Calculated properties

Task: estimate the GGA-PBEsol result for Fe5In (Cmmm) (remark: without LO-TO splitting).
Answer: ω_max(Γ) 325 cm-1

Q: What does SevenNet-0 (machine-learned potential) give for tetragonal ordered Cs₀.₅K₁.₅S (No. 115)?
A: The elastic stiffness coefficient c44 is 2.12 GPa, the isotropic Poisson ratio (VRH) is 0.373, the polycrystalline longitudinal elastic wave velocity v_l is 3.123 km/s, the polycrystalline transverse sound velocity is 1.404 km/s and the θ_D from elastic constants is 140.6 K.

Q: What does TM give for orthorhombic Ga₃CuAgNi₃ (No. 25) (remark: doubtful: the cell isn't fully relaxed)?
A: The average volume per atom is 12.8 Å³ per atom.

Q: What does GGA-PBEsol give for cubic SnNiCo (No. 216) (remark: not the ground state)?
A: The total magnetic moment per atom is 0.49 μB per atom.

Q: What does MS2 give for trigonal AlGaPAs (No. 156) (under biaxial strain of +3% in the (0001) plane)?
A: The average volume per atom is 22.7 Å³ per atom.

Q: What does HSE12 give for tetragonal Al₃Cu₂Pd (No. 123) (+1.6% biaxial strain in (001), no Poisson relaxation)?
A: The density of states N(E) averaged over approximately E_F ± 0.2 eV is 0.164 states/eV per atom.

Task: estimate the SevenNet-0 (machine-learned potential) result for monoclinic GaAu₃Mn (No. 11).
Answer: average volume per atom 17.1 Å³ per atom

Q: What does CAM-B3LYP+SOC give for C16H4Cl4N4 (P-1)?
A: The calculated energy gap is 4.92 eV.

Q: What does GGA-PBEsol give for tetragonal MoSc₂O₆ (No. 121) (at the lattice parameters of Lu₂MoO₆)?
A: The Hill shear modulus is 37.94 GPa, the E_VRH is 99.75 GPa, the elastic stiffness coefficient c11 is 123.2 GPa, the elastic stiffness coefficient c12 is 89.61 GPa and the elastic stiffness coefficient c13 is 50.34 GPa.

Q: What does r²SCAN give for trigonal In₃Ni₂ (No. 164) (-2.4% strain applied along the [0001] axis) (remark: doubtful)?
A: The energy relative to the unstrained structure is 6.209 meV/atom.

Q: What does HSE give for cubic strontium oxide (No. 221) (at 20 GPa)?
A: The electron effective mass m* is 0.45 m_0.
In the lab, SrO (Fm-3m) at ambient pressure shows an electron mass of 0.77 m_e (polaron, Hall mobility).

Task: estimate the r²SCAN result for tetragonal Bi₃Ba₆S₂ (No. 139).
Answer: average volume per atom 44.6 Å³ per atom

Task: estimate the HSE06+D3(BJ) result for C6H14O5 (C2) (remark: without LO-TO splitting).
Answer: ω_max(Γ) 3495 cm-1

Q: What does HSE give for triclinic Tl₃ZnAsSe₄ (No. 1) (under biaxial strain of +0.5% in the (001) plane)?
A: The cell length a is 6.001 Å, the b-axis lattice constant is 7.289 Å, the c-axis length is 7.304 Å, the theoretical density is 6.666 g/cc, the mean distance to the closest neighbouring atom is 2.564 Å and the shortest bond length from Tl to its first coordination sphere is 2.653 Å.

Task: estimate the DFT-LDA result for WPd7 (I4/mmm).
Answer: density of states N(E) averaged over approximately E_F ± 0.2 eV 0.746 states/eV per atom

Task: estimate the MEAM (force field) result for cubic Ni₇V (No. 225) (under biaxial strain of +1% in the (001) plane).
Answer: average volume per atom 11.7 Å³ per atom